Computed values

Task: estimate the rev-vdW-DF2 result for adsorbed CCHNC on Ni(111).
Answer: net adsorbate charge (Bader partitioning of the electron density) -0.80 e, ΔΦ upon adsorption (1 adsorbate per 0.85 nm²) -0.09 eV and largest harmonic frequency of the adsorbed species 3084 1/cm

Task: estimate the rev-vdW-DF2 result for atomic oxygen adsorbed on ruthenium (0001) with oxygen preadsorbed at 13.8 atoms/nm² (simulation cell of 1.02 nm² in the surface plane).
Answer: net adsorbate charge (Bader partitioning of the electron density) -0.73 e, adsorption-induced work function shift Δφ -0.03 eV and largest harmonic frequency of the adsorbed species 553 1/cm

Task: estimate the r2SCAN+rVV10 result for HCl on an amorphous Al2O3 film surface with [OH] = 7.2 nm⁻² (undissociated, 0.90 molecules/nm²) (remark: one small patch, and a learned potential made the glass; the surface is metastable, as it has a lower form; at best metastable, as a reacted form is lower in r2SCAN+rVV10).
Answer: Bader net charge on the adsorbed molecule or its fragments -0.04 e and vacuum energy level shift on adsorption 0.36 eV

Q: What does rev-vdW-DF2 give for atomic O coadsorbed with 7.1 preadsorbed N atoms per nm² on Mo(110) (simulation cell of 1.12 nm² in the surface plane) (remark: the layer rearranges into a higher form than its reference, and a lower one may exist)?
A: The net adsorbate charge (Bader partitioning of the electron density) is -1.04 e, the adsorption-induced work function shift Δφ is 0.06 eV and the largest harmonic frequency of the adsorbed species is 527 1/cm.

Q: What does rev-vdW-DF2 give for CN adsorbed on the Hf/N-terminated HfN(100) surface (remark: the program warned about an electronic state)?
A: The net adsorbate charge (Bader partitioning of the electron density) is -0.87 e, the ΔΦ upon adsorption (1 adsorbate per 1.03 nm²) is 0.58 eV and the largest harmonic frequency of the adsorbed species is 1950 1/cm.

Q: What does r2SCAN+rVV10 give for CHF3 adsorbed on bare Rh(111) (coverage 1.01 per nm², intact)?
A: The Bader net charge on the adsorbed molecule or its fragments is -0.05 e and the ΔWF on adsorption is 0.05 eV.

Task: estimate the r2SCAN+rVV10 result for acetic acid adsorbed on fluorinated rutile TiO2(110), with 5.2 terminal F and 5.2 bridging F per nm² (undissociated, 0.87 molecules/nm²) (remark: the surface is metastable, as it has a lower form).
Answer: Bader net charge on the adsorbed molecule or its fragments 0.16 e and vacuum energy level shift on adsorption -1.06 eV

Task: estimate the r2SCAN+rVV10 result for SiF4 adsorbed on bare TiN(100) (coverage 0.86 per nm², intact).
Answer: Bader net charge on the adsorbed molecule or its fragments -0.10 e and ΔWF on adsorption 0.57 eV

Q: What does r2SCAN+rVV10 give for EtI adsorbed on amorphous Si2N2O with 1.7 NH2, 3.4 OH and 3.4 NH per nm² (undissociated, 0.85 molecules/nm²) (remark: one small patch, and a learned potential made the glass; the surface is metastable, as it has a lower form)?
A: The Bader net charge on the adsorbed molecule or its fragments is 0.03 e and the vacuum energy level shift on adsorption is -0.33 eV.

Q: What does rev-vdW-DF2 give for Co(CH3NC(CH3)NCH2) adsorbed at the Co/Si-terminated (100) face of CoSi?
A: The net adsorbate charge (Bader partitioning of the electron density) is -0.90 e, the ΔΦ upon adsorption (1 adsorbate per 1.17 nm²) is -1.14 eV and the largest harmonic frequency of the adsorbed species is 3057 1/cm.

Q: What does r2SCAN+rVV10 give for GaEt3 adsorbed on bare Ge(100), with buckled dimers (p(2×2)) (undissociated, 0.78 molecules/nm²) (remark: at best metastable, as a reacted form is lower in r2SCAN+rVV10)?
A: The Bader net charge on the adsorbed molecule or its fragments is -0.07 e and the vacuum energy level shift on adsorption is -0.12 eV.

Q: What does rev-vdW-DF2 give for W(CH3NCH2)(N(CH3)2) adsorbed on Si-terminated tetragonal WSi2(112)?
A: The net adsorbate charge (Bader partitioning of the electron density) is -0.93 e, the ΔΦ upon adsorption (1 adsorbate per 1.24 nm²) is -1.06 eV and the largest harmonic frequency of the adsorbed species is 3013 1/cm.

Q: What does rev-vdW-DF2 give for AlHCp adsorbed on Al/Rh-terminated RhAl(110) (remark: some starts fell apart, so it may be short-lived)?
A: The net adsorbate charge (Bader partitioning of the electron density) is 0.21 e, the ΔΦ upon adsorption (1 adsorbate per 1.01 nm²) is -0.62 eV and the largest harmonic frequency of the adsorbed species is 3094 1/cm.

Q: What does r2SCAN+rVV10 give for SiMe3(NHSiMe3) adsorbed on bare θ-TaN(0001), ending in Ta (undissociated, 1.12 molecules/nm²) (remark: the surface is metastable, as it has a lower form; at best metastable, as a reacted form is lower in r2SCAN+rVV10)?
A: The Bader net charge on the adsorbed molecule or its fragments is -0.39 e and the ΔWF on adsorption is -1.98 eV.

Q: What does r2SCAN+rVV10 give for MeSH adsorbed on bare RuAl(110) (undissociated, 1.00 molecules/nm²) (remark: at best metastable, as a reacted form is lower in r2SCAN+rVV10)?
A: The Bader net charge on the adsorbed molecule or its fragments is -0.06 e and the ΔWF on adsorption is -0.89 eV.

Task: estimate the r2SCAN+rVV10 result for Hf(NEtMe)4 adsorbed on β-Si3N4(0001) with 6.0 NH2 and 6.0 NH per nm² (undissociated, 0.67 molecules/nm²).
Answer: Bader net charge on the adsorbed molecule or its fragments 0.01 e and vacuum energy level shift on adsorption -0.10 eV

Q: What does r2SCAN+rVV10 give for XeF2 adsorbed on fluorinated monoclinic HfO2(-111), with 18.3 F per nm² (coverage 0.76 per nm², intact) (remark: the surface is metastable, as it has a lower form; a bond of the surface opens)?
A: The Bader net charge on the adsorbed molecule or its fragments is 0.09 e and the vacuum energy level shift on adsorption is -0.59 eV.

Q: What does rev-vdW-DF2 give for Al(acac)(CH3) adsorbed on Al-terminated θ-CuAl2(001) precovered with 10.9 O per nm² (1.46 nm² cell, acac: acetylacetonate) (remark: the surface itself rearranges; the layer rearranges into a lower form than its reference; the layer has a lower arrangement that the search missed; may include a further rebuilding of the surface)?
A: The net adsorbate charge (Bader partitioning of the electron density) is 0.85 e, the adsorption-induced work function shift Δφ is -0.80 eV and the largest harmonic frequency of the adsorbed species is 3120 1/cm.

Task: estimate the r2SCAN+rVV10 result for atomic F adsorbed on bare C54-TiSi2(001) (surface coverage 0.64 /nm²) (remark: the thin slab distorts; the surface is metastable, as it has a lower form).
Answer: Bader net charge on the adsorbed molecule or its fragments -0.69 e, ΔWF on adsorption 0.25 eV and adsorbate spin magnetic moment from Hirshfeld partitioning (absolute value) 0.00 μB

Q: What does r2SCAN+rVV10 give for HfI4/NiSi(010), clean surface, Pnma setting (b shortest) (undissociated, 0.89 molecules/nm²) (remark: partly dissociated, with a bond stretched by over 18%; the thin slab distorts; the surface is metastable, as it has a lower form; at best metastable, as a reacted form is lower in r2SCAN+rVV10)?
A: The Bader net charge on the adsorbed molecule or its fragments is 0.02 e and the ΔWF on adsorption is -0.02 eV.

Q: What does r2SCAN+rVV10 give for clean p(2×2) Si(100) with tilted (buckled) surface dimers and adsorbed CF4 (undissociated, 0.85 molecules/nm²)?
A: The Bader net charge on the adsorbed molecule or its fragments is -0.04 e and the vacuum energy level shift on adsorption is -0.06 eV.

Q: What does rev-vdW-DF2 give for adsorbed CH3C(O)CHC(O)CHO on Cu(111)?
A: The net adsorbate charge (Bader partitioning of the electron density) is -1.28 e, the ΔΦ upon adsorption (1 adsorbate per 0.9 nm²) is -0.33 eV and the largest harmonic frequency of the adsorbed species is 3052 1/cm.

Q: What does r2SCAN+rVV10 give for AlMe2(OiPr) adsorbed on amorphous SiO2 with 4.1 Si-CH3 per nm² (undissociated, 0.69 molecules/nm²) (remark: one small patch, and a learned potential made the glass)?
A: The Bader net charge on the adsorbed molecule or its fragments is 0.05 e and the vacuum energy level shift on adsorption is -0.06 eV.

Q: What does r2SCAN+rVV10 give for H2 adsorption on clean P6_3mc ZnO(10-10) (undissociated, 0.75 molecules/nm²)?
A: The Bader net charge on the adsorbed molecule or its fragments is 0.02 e and the vacuum energy level shift on adsorption is -0.13 eV.